Calculated properties

- Rb2CuRhCl6 (space group Cc, monoclinic), without spin polarization: HSEsol formation energy from the elements -1.35 eV atom⁻¹
- RaSiF6 (space group R-3m, rhombohedral): HSE06 hybrid DFT formation energy from the elements -3.68 eV atom⁻¹
- ordered Sr0.5Ca0.5AuSi (space group P-3m1, trigonal): r2SCAN meta-GGA formation energy from the elements -0.70 eV atom⁻¹
- BaAu2O2 (space group I41/amd): r2SCAN+rVV10 formation energy from the elements -1.28 eV atom⁻¹
- Lu4Ir7Ge6 (space group Im-3m, cubic): r2SCAN meta-GGA formation energy from the elements -0.94 eV atom⁻¹
- KPtAu (space group Imma, orthorhombic): r2SCAN meta-GGA formation energy from the elements -0.32 eV atom⁻¹
- Ti2Fe2GeAs (space group Pmc2_1, orthorhombic): r2SCAN meta-GGA formation energy from the elements -0.59 eV atom⁻¹
- Li5ReO6 (space group C2/m, monoclinic): DFT (PBE) formation energy from the elements -1.99 eV atom⁻¹
- Mo2Ni3Ir3 (space group P-6m2, hexagonal): r2SCAN meta-GGA formation energy from the elements -0.19 eV atom⁻¹
- Fe2P-type Mn2P (space group P-62m, hexagonal): r2SCAN meta-GGA formation energy from the elements -0.54 eV atom⁻¹
- Li2AuAs (space group P3_121, trigonal): r2SCAN meta-GGA formation energy from the elements -0.63 eV atom⁻¹
- LiAlSi2O6 (space group P2_12_12, orthorhombic): r2SCAN meta-GGA formation energy from the elements -3.03 eV atom⁻¹; vs experiment: LiAlSi2O6 (α-spodumene, C2/c): formation enthalpy = -3055 kJ/mol, or -3.166 eV/atom
- AcBC2N2 (space group R-3m): r2SCAN meta-GGA formation energy from the elements -0.35 eV atom⁻¹
- GdPaPt2 (space group P2_1/m, monoclinic): r2SCAN meta-GGA formation energy from the elements -1.15 eV atom⁻¹
- V2O5 (space group Cc, monoclinic): r2SCAN meta-GGA formation energy from the elements -2.46 eV atom⁻¹; vs experiment: V2O5 (Pmmn): formation enthalpy = -373 kcal/mol (298 K)
- Mn7Cl12 (space group P-3m1, trigonal): r2SCAN+U+rVV10 formation energy from the elements -1.50 eV atom⁻¹
- Sc4Ni5Bi4 (space group P-43m, cubic): DFT (PBE) formation energy from the elements -0.50 eV atom⁻¹
- Ta2Ru5AlB2 (space group P4/mbm): DFT (PBE) formation energy from the elements -0.59 eV atom⁻¹
- CaPd3O4 (space group Pm-3n): r2SCAN meta-GGA formation energy from the elements -1.35 eV atom⁻¹
- Ca4MnO5 (space group R-3m): HSE06 hybrid DFT formation energy from the elements -2.76 eV atom⁻¹
- Mg3(SO4)2(OH)2 (space group C2/m, monoclinic): HSE06 hybrid DFT formation energy from the elements -1.98 eV atom⁻¹
- CsSrYBr6 (space group Pc, monoclinic): r2SCAN+rVV10 formation energy from the elements -2.18 eV atom⁻¹
- FeScSbO6 (space group P312, trigonal): DFT (PBE) formation energy from the elements -1.87 eV atom⁻¹
- V(OH)Cl·2H2O (space group Cm, monoclinic): r2SCAN+rVV10 formation energy from the elements -1.26 eV atom⁻¹